Calculated properties

We ran r²SCAN+rVV10 on ordered Mg0.5Zn0.5S (space group Pna2_1) and found that its static k value is 7.